DFT results

compound & symmetry & theory & result \\
\hline
MgHfPt & P4/nmm & r²SCAN & d_NN(Hf–Pt) 2.68 Å; minimum Mg–Mg interatomic distance 2.76 Å \\
KTl2AcBr6 & P21/c & r2SCAN+rVV10 & d_NN(Ac–Br) 3.03 Å; d_NN(K–Br) 3.19 Å; d_NN(Tl–Br) 3.22 Å \\
Rb2PuBr4Cl2 & C2/m, monoclinic & r2SCAN+rVV10 & d_NN(Pu–Cl) 2.57 Å; d_NN(Pu–Br) 2.76 Å; d_NN(Rb–Cl) 3.32 Å \\
Sc3Mg2Ag & P4/mmm & r²SCAN & d_NN(Sc–Ag) 2.97 Å; d_NN(Sc–Mg) 3.09 Å \\
Zr2CuGa3 & Fmmm, orthorhombic & r²SCAN & d_NN(Cu–Ga) 2.38 Å; d_NN(Zr–Ga) 2.92 Å \\
CsLiPbBr4 & P2_1/m, monoclinic & r2SCAN+rVV10 & d_NN(Li–Br) 2.42 Å; d_NN(Pb–Br) 2.97 Å; d_NN(Cs–Br) 3.43 Å \\
Ni5GaP & P4/mmm, tetragonal & r²SCAN & d_NN(Ni–P) 2.21 Å; d_NN(Ni–Ga) 2.52 Å; minimum Ni–Ni interatomic distance 2.52 Å \\
C10H6Br6HgN2 & C2/m, monoclinic & r2SCAN+rVV10 & d_NN(C–H) 1.08 Å; d_NN(C–N) 1.33 Å; minimum C–C interatomic distance 1.39 Å; d_NN(C–Br) 1.89 Å; d_NN(Hg–N) 2.45 Å; d_NN(H–Br) 2.70 Å \\